DFT-PBEsol gives a random distribution of hafnium vacancies in HfAl₃ (I4/mmm) (D022 structure, 6.2 per 100 lattice sites, or 25% of the Hf sites) a d_min(Hf–Hf) of 3.74 Å, a d_min(Hf–Al) of 2.72 Å and a d_min(Al–Al) of 2.67 Å.